DFT results

Hf2VS4Te2 (C2/m) was studied in BEEF-vdW (remark: doubtful: it includes the strain energy of another functional's geometry), where its E_f equals -1.1 eV atom⁻¹.

Within DFT (r2SCAN), As substituting for Si in CaAl2Si2 (P63/mmc) (1 in 12) is found to have a substitutional energy of -1.1 eV.

Hg replacing Ga in calcium gallium arsenide (CaGa₂As₂) (P6₃/mmc) (sublattice concentration 1/28) was studied in DFT (LDA), where its calculated gap between the highest occupied and lowest unoccupied levels equals 0.000 eV.

Within DFT (r2SCAN), Ta replacing Zr in Hf-Zr-Cu compound Hf₄ZrCu (P4/mmm) (sublattice concentration 1/4) is found to have an a of 3.142 angstrom, a length of lattice vector c of 12.34 angstrom, a ⟨d⟩ from the doped site to its 12 NNs of 3.161 angstrom and a volumetric strain based on volume per atom of -1.192 %.